Formula, System, Functional, Cl-H distance at the transition state (a bond that the reaction forms) [Å], Sb-H distance at the transition state (a bond that the reaction breaks) [Å], In-Cl distance at the transition state (a bond that the reaction breaks) [Å], Lower bound on the transition state's imaginary frequency [cm-1]
otherwise bare InSb(110), "reaction Cl* + H* → HCl(g) (recombinative desorption) at two bonded surface atoms (In-Cl and Sb-H), surface supercell of 1.80 nm²", r2SCAN+rVV10, 1.72, 1.95, 2.60, 564